Calculated properties

At the RPBE ΔSCF on r2SCAN+rVV10 geometries level, a surface Ir atom (bonded to 9 Ir, and to 2 C of the adsorbate; level with the adsorbate-free surface's top heavy atom; one of 3 alike) beside reacted Ru(EtCp)2 (split into C14H17Ru (on Ir) and H (on Ir)) on bare Ir(111) (coverage 0.98 per nm²) (remark: its lab check passed, but had no case like this; other products may be lower) shows an Ir 4f7/2 binding energy (referenced to the Fermi level, calibrated to one measured line) of 60.64 eV and an Ir 4f7/2 BE shift from the substrate signal of -0.16 eV.